DFT results

Task: estimate the GGA-PBEsol result for Hf₃TaC [No. 221].
Answer: heat of formation -0.2 eV/atom